Formula  Space group  Case  Theory  Result
LaSc2S4I  P4/mmm  -  GGA-PBE  calculated VBM–CBM gap 0.75 eV
SnCdGe2O7  C2, No. 5  -1.6% biaxial strain in the (001) plane  GGA-PBE  calculated E_g^dir 2.234 eV
Sn2GeSi7  Imm2  -  GFN1-xTB (tight binding)  Debye temperature Θ_D from the average sound velocity 359.2 K
GaAuOS  P3m1, No. 156  -  GGA-PBE  atomic volume 17.4 Å^3/atom